Calculated properties

With MACE-MPA-0 (machine-learned potential), we obtain for tetragonal Au2Pd9Nb in I4/mmm, no. 139 a lowest q = 0 optical phonon frequency ν_opt (minus sign if imaginary) of 62.08 1/cm.